First-principles data

Within RPBE on rescaled PBEsol geometries, adsorbed atomic F on the (111) surface of cubic Rh (Fm3̄m) (unreconstructed stepped (332) slab, type-B close-packed step edge with a triangular microfacet, terraces 12.3 Å across, 8.0 Å of step per F atom) (remark: the same calculation in r2SCAN+rVV10 missed its lab check) is found to have a step-edge binding energy E_b (most favourable terrace site to most favourable step site, positive for attraction to the step) of 0.40 eV, a change in step line energy upon F segregation from the terrace to the step edge of -49 meV/Å, a log₁₀ of the step/terrace Boltzmann population ratio per site at 25 °C (lowest-energy site of each, dilute limit) of 6.8, a log₁₀ of the step/terrace Boltzmann population ratio per site at 200 °C (lowest-energy site of each, dilute limit) of 4.3 and a log₁₀ of the step/terrace Boltzmann population ratio per site at 400 °C (lowest-energy site of each, dilute limit) of 3.0.